Mg2InSbTe2 (space group R3m) was studied in G₀W₀@r2SCAN, where its hole complexity factor (G0W0) equals 4.1, its G0W0 hole effective mass along the lightest direction equals 0.16 mₑ, its assured Fermi surface complexity factor for holes from G0W0 equals 4.1 and its assured hole density-of-states effective mass (G0W0) equals 0.59 mₑ.
TaRuP (space group F-43m) was studied in G₀W₀@r2SCAN, where its hole complexity factor (G0W0) equals 4.2, its G0W0 hole effective mass along the lightest direction equals 0.72 mₑ, its G0W0 hole effective mass along the heaviest direction equals 0.72 mₑ, its assured Fermi surface complexity factor for holes from G0W0 equals 4.2 and its assured hole density-of-states effective mass (G0W0) equals 1.89 mₑ.
SrIn2AsP (space group Pnma) was studied in G₀W₀@r2SCAN, where its hole complexity factor (G0W0) equals 2.1, its G0W0 hole effective mass along the lightest direction equals 0.07 mₑ, its G0W0 hole effective mass along the heaviest direction equals 0.61 mₑ, its assured Fermi surface complexity factor for holes from G0W0 equals 2.1 and its assured hole density-of-states effective mass (G0W0) equals 0.27 mₑ.